DFT results

Ag2CuGeTe4 in I-42m / DFT (r2SCAN) / volume per atom: 29 Å³ per atom